| compound | symmetry | case | measured | method | remark | result |
|---|---|---|---|---|---|---|
| B2 CoSi | - | - | - | WC | - | calculated band gap 0.0 eV |
| ordered Hf0.5Zr0.5Zn | P4mm, #99 | (110) slab, 6.5 Å thick | - | PBE | - | work function 3.8 eV |
| ordered In0.5Ga0.5Se | R3m, #160 | 2D sheet, number of layers: 1 | - | PBE+D3(BJ) | doubtful | ionization potential 5.9 eV |
| ordered Na0.5Li1.5S3 | Cm, #8 | - | - | PBEsol | doubtful: the cell and its end members may not have kept one structure | energy of mixing from Na2S3 and Li2S3 in the Cmc21 structure 3.722 meV/atom |
| Fe6Al2C | P4/mmm, #123 | Mo substitutional on Fe (14-fold site), 1-in-24 replacement | - | PBEsol | - | density of states within about 0.4 eV of the Fermi level 0.883 states/eV per atom; spin polarisation near the Fermi level -31.02 %; net spin moment of the cell 37.13 μB; largest spin moment on one atom 2.116 μB |
| Co2PtTiAl4 | Amm2, #38 | - | - | PBE | - | calculated band gap 0.0 eV |
| BCT-ZnO | - | (100) slab, 11.0 Å thick | bulk ZnO (phase not stated): band gap 3.4 eV (bulk, experimental value) | HSE06@PBE | - | calculated band gap 2.7 eV |
| MnFeRh2 | Fm-3m, #225 | - | - | PBE | - | net magnetic moment 2.2 μB per atom |
| argutite (GeO2) | - | neutral Ge vacancy, supercell of 24 atoms, under germanium-rich conditions | - | PET-OMat-S (machine-learned potential) | - | formation energy 11.0 eV |
| RbC8 | P6/mmm, #191 | (10-10) slab, 12.9 Å thick | bulk RbC8 (Fddd): band gap 0 eV (a metal, no gap) | PBE | - | calculated band gap 0.0 eV |
| SnGeSe2 | Cmc21 | - | - | r²SCAN | - | calculated band gap 0.4 eV |
| HfSSe | - | neutral Hf vacancy (next to 4 S and 2 Se) in a sheet, cell size N_atoms = 27 | - | HSE06@PBE | doubtful | ionization potential 6.7 eV |
| Ta5Si3 | Fmmm, #69 | neutral Si vacancy (10-fold site), cell size N_atoms = 32 | - | PBE | - | density of states within about 0.4 eV of the Fermi level 0.368 states/eV per atom |
| monoclinic ZrO2 | - | (001) slab, 10.3 Å thick | - | r²SCAN | - | ionization potential 7.3 eV |
| PtNi4Al5 | P4/mmm, #123 | - | - | PET-OMat-S (machine-learned potential) | - | formation energy -0.7 eV per atom |
| PdCu2O4 | C2/c, #15 | neutral Cu vacancy (site 1 of 2), 28-atom host supercell, chemical potentials taken from the elemental phases | - | PBEsol | - | formation energy 3.1 eV |
| Mg4ZnO5 | Immm | (001) surface, 22.1 Å film | - | HSE06@PBE | - | calculated band gap 3.6 eV |
| Zn6Ga2AlBN8 | P1, #1 | - | - | PET-OMAD-S+D3(BJ) (machine-learned potential) | - | transverse speed of sound in a polycrystal 2.490 km/s; elastic Debye temperature 355.9 K |
| LaY3P4 | I4/mmm, #139 | - | - | PBE | - | density of states within about 0.4 eV of the Fermi level 0.123 states/eV per atom |
| LaNiZn | P-62m, #189 | - | - | PET-OMat-S (machine-learned potential) | - | volume 20 Å³ per atom |
| CrFeNi4S8 | F-43m, #216 | - | - | PBE | - | volume 15 Å³ per atom |
| SO6I2 | C2/c | sheet, 2 layers | - | LDA | - | electron affinity 5.4 eV |
| WMo2 | Fmmm, #69 | (100) slab, 7.8 Å thick | - | PBEsol | - | work function 4.2 eV |
| Ti2Fe4SnC | P4/mmm | - | - | r²SCAN | doubtful: the cell and its end members may not have kept one structure | energy of mixing from TiFe2Sn and TiFe2C in the Fm-3m structure 153.5 meV/atom |
| β-Co | - | substitutional Mn dopant, doped with 12.5% manganese | - | PBEsol | doubtful | density of states within about 0.4 eV of the Fermi level 1.323 states/eV per atom |
| rock-salt ScN | Fm-3m | (001) surface, 6.8 Å film | - | PBEsol | - | electron affinity 3.5 eV |
| Au | - | (001) film, about 10 Å thick, with Pt for the outermost Au | - | PBE | - | work function 5.8 eV |
| Fe2CoAu | Pmmm | (110) surface, 4.3 Å film | - | PBE | - | work function 4.7 eV |
| InAlPAs | R3m | (11-20) surface, 6.2 Å film | - | PBEsol | doubtful: it includes the strain energy of another functional's geometry | surface energy 0.7 J/m² |
| WZ AlAs | - | - | AlAs (F-43m): smallest direct gap 3.0 eV (298 K) | HSE06@PBE | - | calculated smallest direct gap 2.485 eV |
| In2ScGaO6 | R3 | Hg substituting for In (site 2 of 2), 1 in 8 | - | PBE | - | calculated widest gap near the Fermi level 1.901 eV; calculated gap between filled and empty levels 0.000 eV |
| half-Heusler TiNiSi | - | - | - | PBE | - | calculated smallest direct gap 1.277 eV |